| crystal | symmetry | method | result |
|---|---|---|---|
| La4BiSbTe2 | P2/m | r2SCAN+rVV10 | occupied Bi 6p band centre relative to EF -2.33 eV; number of electrons in occupied 5s states per Sb atom 1.5; occupied Sb 5s band centre relative to EF -9.31 eV; number of electrons in occupied 5p states per Sb atom 3.7; occupied Sb 5p band centre relative to EF -2.46 eV; number of electrons in occupied 5s states per Te atom 1.6 |
| LaAs3 | C2/m | r2SCAN | occupied As 4p band centre relative to EF -3.51 eV |
| GaHfS | P4/nmm | r2SCAN | occupied S 3p band centre relative to EF -4.51 eV |
| Y2AlSnC | P4/mmm | r2SCAN | occupied Sn 5p band centre relative to EF -2.54 eV; number of electrons in occupied 2p states per C atom 3.5; occupied C 2p band centre relative to EF -3.48 eV |
| Rb4NaCe3Se8 | R-3m | r2SCAN+rVV10 | occupied Se 4p band centre relative to EF -1.91 eV |
| CaAg2SnSe4 | Imma | r2SCAN | occupied Se 4p band centre relative to EF -2.49 eV |
| Li4Eu3Bi4 | Immm | r2SCAN+rVV10 | occupied Bi 6p band centre relative to EF -2.13 eV |
| AgGaTe2 | R3m | r2SCAN+rVV10 | occupied Te 5s band centre relative to EF -11.92 eV; number of electrons in occupied 5p states per Te atom 4.4; occupied Te 5p band centre relative to EF -3.32 eV |